First-principles data

Calculations on rhombohedral Cu3NiTi8S16 in R3m with DFT-r2SCAN yield a Ni–S nearest-neighbor distance of 2.18 Å, a Cu–S nearest-neighbor distance of 2.24 Å and a Ti–S nearest-neighbor distance of 2.42 Å.
Calculations on ScGa6 in P4/nbm with DFT-r2SCAN yield a first-neighbor distance r(Ga–Ga) of 2.37 Å and a Sc–Ga nearest-neighbor distance of 2.95 Å.
Calculations on monoclinic CuAl2(SeO3)4 in P21/c with r2SCAN+U+rVV10 yield a Se–O nearest-neighbor distance of 1.67 Å, an Al–O nearest-neighbor distance of 1.84 Å and a Cu–O nearest-neighbor distance of 1.91 Å.
Calculations on trigonal Li6CaCeO6 in P-31c with DFT-r2SCAN yield a Li–O nearest-neighbor distance of 1.94 Å, a Ce–O nearest-neighbor distance of 2.27 Å and a Ca–O nearest-neighbor distance of 2.36 Å.
With DFT-r2SCAN, we obtain for In3Sn4 in I4/mmm a first-neighbor distance r(In–In) of 3.24 Å and a first-neighbor distance r(Sn–Sn) of 3.24 Å.
Calculations on orthorhombic LaAgSi2 in Cmcm with DFT-r2SCAN yield a first-neighbor distance r(Si–Si) of 2.34 Å, an Ag–Si nearest-neighbor distance of 2.61 Å and a La–Si nearest-neighbor distance of 3.17 Å.
Calculations on monoclinic Y4CNS2 in P2/m with DFT-r2SCAN yield an Y–C nearest-neighbor distance of 2.49 Å, an Y–N nearest-neighbor distance of 2.50 Å and an Y–S nearest-neighbor distance of 2.78 Å.
With r2SCAN+rVV10, we obtain for monoclinic C6H18O6OsP3S6 in C2/c a H–C nearest-neighbor distance of 1.09 Å, a C–O nearest-neighbor distance of 1.44 Å, a P–O nearest-neighbor distance of 1.58 Å, a P–S nearest-neighbor distance of 2.00 Å and an Os–S nearest-neighbor distance of 2.36 Å.
With DFT-r2SCAN, we obtain for monoclinic Pb2TmSbO6 in C2/m a Sb–O nearest-neighbor distance of 1.98 Å, a Tm–O nearest-neighbor distance of 2.19 Å and a Pb–O nearest-neighbor distance of 2.60 Å.
With r2SCAN+rVV10, we obtain for Cs3InP2 in P-1 an In–P nearest-neighbor distance of 2.42 Å and a Cs–P nearest-neighbor distance of 3.38 Å.
With DFT-r2SCAN, we obtain for Ti6Ir5Zn in C2/m a Ti–Ir nearest-neighbor distance of 2.56 Å and a Ti–Zn nearest-neighbor distance of 2.69 Å.
Calculations on monoclinic Cs6AuH3F2 in C2/m with r2SCAN+rVV10 yield a Cs–H nearest-neighbor distance of 2.96 Å, a Cs–F nearest-neighbor distance of 2.99 Å and a Cs–Au nearest-neighbor distance of 3.37 Å.
With DFT-r2SCAN, we obtain for trigonal MgIrF6 in P312 an Ir–F nearest-neighbor distance of 1.94 Å and a Mg–F nearest-neighbor distance of 2.00 Å.
With r2SCAN+rVV10, we obtain for orthorhombic VOF3 in Pca21 a V–O nearest-neighbor distance of 1.56 Å and a V–F nearest-neighbor distance of 1.73 Å.
With DFT-r2SCAN, we obtain for trigonal Pd2PuO6 in P-31m a Pd–O nearest-neighbor distance of 1.99 Å and a Pu–O nearest-neighbor distance of 2.23 Å.
With r2SCAN+rVV10, we obtain for monoclinic AsP3 in Cm a first-neighbor distance r(P–P) of 2.24 Å and an As–P nearest-neighbor distance of 2.36 Å.
With DFT-r2SCAN, we obtain for monoclinic Mn2Au8Al in C2/m an Au–Al nearest-neighbor distance of 2.76 Å and a Mn–Au nearest-neighbor distance of 2.78 Å.
Calculations on monoclinic Ba3In2Ga2 in C2/m with DFT-r2SCAN yield a first-neighbor distance r(Ga–Ga) of 2.57 Å, an In–Ga nearest-neighbor distance of 2.84 Å and a Ba–Ga nearest-neighbor distance of 3.48 Å.
Calculations on Cs3HTe in Pm-3m with r2SCAN+rVV10 yield a Cs–H nearest-neighbor distance of 2.91 Å and a Cs–Te nearest-neighbor distance of 4.11 Å.
With DFT-r2SCAN, we obtain for rhombohedral RbIn(SeO4)2 in R-3 a Se–O nearest-neighbor distance of 1.62 Å, an In–O nearest-neighbor distance of 2.15 Å and a Rb–O nearest-neighbor distance of 3.05 Å.
With r2SCAN+rVV10, we obtain for hexagonal InSnSb in P63mc a Sn–Sb nearest-neighbor distance of 2.99 Å and an In–Sb nearest-neighbor distance of 3.09 Å.
With DFT-r2SCAN, we obtain for Y2BiWO8 in Cmmm a W–O nearest-neighbor distance of 1.91 Å, a Bi–O nearest-neighbor distance of 2.12 Å and an Y–O nearest-neighbor distance of 2.20 Å.
With DFT-r2SCAN, we obtain for Hf3Pt12Al in P4/mmm a Pt–Al nearest-neighbor distance of 2.77 Å, a first-neighbor distance r(Pt–Pt) of 2.77 Å and a Hf–Pt nearest-neighbor distance of 2.80 Å.
Calculations on AgAu6Ga in Amm2 with DFT-r2SCAN yield a first-neighbor distance r(Au–Au) of 2.86 Å, an Au–Ga nearest-neighbor distance of 2.87 Å and an Ag–Au nearest-neighbor distance of 2.88 Å.
Calculations on monoclinic Ti3AlN in C2/m with DFT-r2SCAN yield a Ti–N nearest-neighbor distance of 2.05 Å and a first-neighbor distance r(Al–Al) of 2.68 Å.
With r2SCAN+rVV10, we obtain for monoclinic Rb2CeBr4Cl2 in C2/m a Ce–Cl nearest-neighbor distance of 2.59 Å, a Ce–Br nearest-neighbor distance of 2.78 Å and a Rb–Cl nearest-neighbor distance of 3.34 Å.
Calculations on monoclinic Rb4H2ClF in P2/m with r2SCAN+rVV10 yield a Rb–H nearest-neighbor distance of 2.90 Å, a Rb–F nearest-neighbor distance of 2.91 Å and a Rb–Cl nearest-neighbor distance of 3.14 Å.
With r2SCAN+rVV10, we obtain for monoclinic Rb2NaTl3I6 in C2/m a Na–I nearest-neighbor distance of 3.27 Å, a Tl–I nearest-neighbor distance of 3.45 Å and a Rb–I nearest-neighbor distance of 3.57 Å.
Calculations on hexagonal Sm3FeGaS7 in P63 with DFT-r2SCAN yield a Ga–S nearest-neighbor distance of 2.24 Å, a Fe–S nearest-neighbor distance of 2.49 Å and a Sm–S nearest-neighbor distance of 2.81 Å.
Calculations on orthorhombic LaFe2Ga3 in Cmcm with DFT-r2SCAN yield a Fe–Ga nearest-neighbor distance of 2.46 Å and a La–Ga nearest-neighbor distance of 3.17 Å.
Calculations on La3MgIn3 in C2/m with DFT-r2SCAN yield a Mg–In nearest-neighbor distance of 2.87 Å, a first-neighbor distance r(In–In) of 2.90 Å and a La–In nearest-neighbor distance of 3.37 Å.
Calculations on La5SnSb4 in I4/m with r2SCAN+rVV10 yield a La–Sb nearest-neighbor distance of 3.24 Å and a La–Sn nearest-neighbor distance of 3.26 Å.